{"compound": "α-AlF3(01-12), six-coordinated site", "system": "reaction AlI2* + F* + HI(g) → AlI3* + HF(g) at a top Al atom (originally bonded to 6 F), surface unit cell of 1.92 nm²", "method": "rev-vdW-DF2//r2SCAN+rVV10", "remark": "not checked against measurements; a state may be metastable", "reaction energy of the ligand's uptake [eV]": 1.94}
{"compound": "cubic scandium oxide", "space_group": "Ia-3", "system": "tantalum substituting for scandium (Ta_Sc), at the 24d position, 6 × O at ⟨d⟩ = 2.12 Å", "method": "r2SCAN", "distance from the Ta atom to its nearest neighbour, O (charge +1) [Å]": 1.99, "displacement of the Ta atom from the lattice site (charge +1) [Å]": 0.04, "distance from the Ta atom to its nearest neighbour, O (charge 0) [Å]": 1.99, "displacement of the Ta atom from the lattice site (charge 0) [Å]": 0.31, "distance from the Ta atom to its nearest neighbour, O (charge -1) [Å]": 1.98, "displacement of the Ta atom from the lattice site (charge -1) [Å]": 0.42}